1. monoclinic ZrO2 [P21/c, no. 14], zirconium-site niobium next to zirconium-site lanthanum (NbZr–LaZr), charge -1, spin 1/2, about C1 symmetry, nucleus: O with 1 Zr at 2.02 Å, 1 Nb at 2.03 Å and 1 La at 2.41 Å, 2.03 Å from the atom with the most spin: DD-PBE0 on HSE06 geometries isotropic ¹⁷O hyperfine coupling a 3.70 MHz, axial ¹⁷O hyperfine coupling b (A∥ = a + 2b) -4.07 MHz, quadrupole coupling eQVzz/h of ¹⁷O -1.94 MHz, net spin on the atom (in its Voronoi cell) 0.036 electrons
2. monoclinic HfO2, silver in an interstitial position (Ag(i)), charge +2, spin 1/2, about Ci symmetry, nucleus: O with 3 Hf at 2.03 to 2.14 Å, 4.74 Å from the atom with the most spin, mean of 2 alike: DD-PBE0 on HSE06 geometries isotropic ¹⁷O hyperfine coupling a -2.12 MHz, axial ¹⁷O hyperfine coupling b (A∥ = a + 2b) -1.36 MHz, quadrupole coupling eQVzz/h of ¹⁷O 0.69 MHz, net spin on the atom (in its Voronoi cell) 0.008 electrons
3. low quartz (SiO2), iridium in an interstitial position (Ir(i)), charge 0, spin 1/2, about C1 symmetry, nucleus: O with 2 Si at 1.61 to 1.63 Å, 2.71 Å from the atom with the most spin: r2SCAN on HSE06 geometries (remark: in a test radical the isotropic part was over 25% off the all-electron value) isotropic ¹⁷O hyperfine coupling a -49.1 MHz, axial ¹⁷O hyperfine coupling b (A∥ = a + 2b) -6.15 MHz
4. beta-Ga2O3 [C2/m], C on O's site next to a vacancy of O, charge -1, spin 1/2, on the O site with 3 Ga at a mean 1.91 Å and the O site with 4 Ga at a mean 2.01 Å, about Cs symmetry, nucleus: O with 3 Ga at 1.89 to 1.93 Å, 7.4 Å from the atom with the most spin: r2SCAN on HSE06 geometries (remark: this charge is never the stable one; in a test radical the isotropic part was over 25% off the all-electron value) isotropic ¹⁷O hyperfine coupling a -4.29 MHz, axial ¹⁷O hyperfine coupling b (A∥ = a + 2b) -0.78 MHz